Simulation summary

| crystal | symmetry | theory | remark | ΔE relative to the rutile structure [meV per atom] |
|---|---|---|---|---|
| NbO2 | Fm-3m | r2SCAN | doubtful: it includes the strain energy of another functional's geometry | 195.9 |
| RuO2 | Pa-3 | MACE-MPA-0 (machine-learned potential) | - | 113.5 |
| anatase (TiO2) | - | Buckingham (force field) | - | 101.1 |
| GeO2 | I4/m | MACE-MPA-0 (machine-learned potential) | doubtful: it includes the strain energy of another functional's geometry | 30.61 |